Simulation summary

AuAl (P21/m, No. 11) (no deviation from stoichiometry, 92° between the a and c axes) was studied in RPBE + transition-state theory with r2SCAN vibrations (remark: the same calculation in r2SCAN missed its lab check on diffusion in compounds; a lower path may exist), where its Arrhenius activation energy at 300 °C of the net-transport (not tracer) diffusivity of Au (across (100)) equals 1.76 eV, its log10 of the net-transport (not tracer) diffusivity of Au in cm²/s at 100 °C (across (100)) equals -24.4, its log10 of the net-transport (not tracer) diffusivity of Au in cm²/s at 300 °C (across (100)) equals -16.2 and its log10 of the net-transport (not tracer) diffusivity of Au in cm²/s at 400 °C (across (100)) equals -13.9.